Calculated properties

## Cu4Ge3SnSr2 (space group P-4m2, No. 115), neutral copper-site vacancy (site 2 of 3), 30-atom simulation cell
r2SCAN results
near-Fermi-level density of states (DOS, window half-width ≈ 0.4 eV): 0.422 states/eV per atom

## As6TaW5 (space group Amm2, No. 38)
vdW-DF-C09 results
near-Fermi-level density of states (DOS, window half-width ≈ 0.4 eV): 0.559 states/eV per atom

## Sc10Ga3As3 (space group P-62m), Ge substituting for Ga, 1 in 6
r2SCAN results
near-Fermi-level density of states (DOS, window half-width ≈ 0.4 eV): 0.629 states/eV per atom

## As3CV5 (space group P63/mcm, No. 193)
r2SCAN results
near-Fermi-level density of states (DOS, window half-width ≈ 0.4 eV): 0.814 states/eV per atom

## AuGeIn2Sr (space group I4mm, No. 107), substitutional hafnium on the strontium site, site fraction 1/5
N12 results
near-Fermi-level density of states (DOS, window half-width ≈ 0.4 eV): 0.400 states/eV per atom

## HfPtSi2 (space group Pmn21, No. 31)
r2SCAN results
near-Fermi-level density of states (DOS, window half-width ≈ 0.4 eV): 0.316 states/eV per atom

## CuO6Ru2 (space group P42/mnm, No. 136)
HSE06 results
remark: doubtful: the run may have ended in a false, metastable or unconverged electronic or spin state
near-Fermi-level density of states (DOS, window half-width ≈ 0.4 eV): 0.407 states/eV per atom

## CNb2 (space group P-3m1, No. 164)
r2SCAN+SOC results
near-Fermi-level density of states (DOS, window half-width ≈ 0.4 eV): 0.434 states/eV per atom

## Hf2Nb2S10Zr (space group P3m1, No. 156), substitutional tantalum on the niobium site (site 1 of 2), site fraction 1/6
r2SCAN results
near-Fermi-level density of states (DOS, window half-width ≈ 0.4 eV): 0.304 states/eV per atom

## B4Y (space group P4/mbm, No. 127), substitutional bismuth on the yttrium site, site fraction 1/8
PBEsol results
near-Fermi-level density of states (DOS, window half-width ≈ 0.4 eV): 0.114 states/eV per atom

## Sc2Ir3Rh3B4 (space group P2/m), Pd substituting for Rh (site 1 of 3), 1 in 6
BLYP results
near-Fermi-level density of states (DOS, window half-width ≈ 0.4 eV): 0.417 states/eV per atom

## HfP3Rh6Si (space group P-6, No. 174), neutral rhodium-site vacancy (11-fold site), 33-atom simulation cell
r2SCAN results
near-Fermi-level density of states (DOS, window half-width ≈ 0.4 eV): 0.437 states/eV per atom